p(2×2) asymmetric-dimer reconstruction of clean Si(100), surface Si atom (bonded to 3 Si, and to P of the adsorbate; 0.5 Å below the adsorbate-free surface's top heavy atom) beside intact adsorbed PH3, surface coverage 0.85 nm⁻² | PBEsol ΔSCF on r²SCAN+rVV10 geometries (remark: its lab check passed, but had no case like this) | Si 2p3/2 XPS binding energy referred to the vacuum level of the surface before adsorption and calibrated to a single measured peak 104.90 eV | Si 2p3/2 core-level shift with respect to the substrate line 0.56 eV